BEEF-vdW run on AuCu3Al2(001) surface in I41/amd, #141, 23.0 Å film (remark: doubtful: it includes the strain energy of another functional's geometry) finished: surface formation energy = 1.6 J/m2
vdW-DF-C09 run on L12 TiIr3(311) surface, 6.9 Å film (remark: doubtful: it includes the strain energy of another functional's geometry) finished: surface formation energy = 3.8 J/m2
HSE06 run on ScIrCoIn(110) surface in F-43m, #216, 6.7 Å film (remark: doubtful: it includes the strain energy of another functional's geometry) finished: surface formation energy = 1.9 J/m2
PET-MAD-S 1.6 (machine-learned potential) run on V2GaC in R-3m, (11-20) surface, 8.7 Å film finished: surface formation energy = 2.7 J/m2
PBEsol run on LuNbO4(001) surface in C2/m, #12, 20.2 Å film finished: surface formation energy = 1.1 J/m2
MACE-MPA-0 (machine-learned potential) run on LaZnPO in P4/nmm, (100) surface, 12.0 Å film finished: surface formation energy = 0.9 J/m2
r2SCAN+SOC run on La8Al2Ge(001) surface in C2/m, #12, 20.1 Å film (remark: doubtful: it includes the strain energy of another functional's geometry) finished: surface formation energy = 0.9 J/m2
PBEsol run on Al2GeO5(001) surface in Cmcm, #63, 4.7 Å film finished: surface formation energy = 1.8 J/m2
PBEsol run on YSiO(11-20) surface in R-3m, #166, 9.4 Å film finished: surface formation energy = 1.4 J/m2
HSE06 run on InAu2Sb(11-20) surface in P-6m2, #187, 8.6 Å film (remark: doubtful: it includes the strain energy of another functional's geometry) finished: surface formation energy = 0.7 J/m2
r2SCAN run on Hf2Ti2N3(001) surface in C2/m, #12, 5.1 Å film finished: surface formation energy = 2.2 J/m2
MACE-MPA-0 (machine-learned potential) run on Sr2MnO3F(100) surface in P4/nmm, #129, 5.7 Å film (remark: not the ground state) finished: surface formation energy = 0.8 J/m2
LDA run on ZnO(100) surface in Pnma, #62, 19.8 Å film (remark: doubtful: it includes the strain energy of another functional's geometry) finished: surface formation energy = 0.8 J/m2
r2SCAN run on Hf2TaGe2 in P4/mbm, (101) surface, 9.8 Å film finished: surface formation energy = 2.4 J/m2
LDA run on SnSi3CGe3 in R3m, (11-20) surface, 7.6 Å film finished: surface formation energy = 1.4 J/m2
r2SCAN run on LaHg2 in P6/mmm, (11-20) surface, 7.5 Å film finished: surface formation energy = 0.9 J/m2